monoclinic SrMoF₅ (#15) by r2SCAN+U -> average Bader charge of Sr 1.76 e, average Bader charge of Mo 2.16 e, average Bader charge of F -0.78 e
monoclinic RbLaSnS₄ (#11) by r2SCAN+rVV10 shifted to the HSE06 gap -> direct absorption onset at α = 1 μm⁻¹ 3.33 eV, calculated absorption onset energy minus bandgap 0.26 eV, direct absorption onset at α = 10 μm⁻¹ 4.04 eV, absorption coefficient at 589 nm from direct transitions 0.00 per μm, ideal solar cell efficiency for a 0.5 μm thick absorber with direct absorption only 1.9 %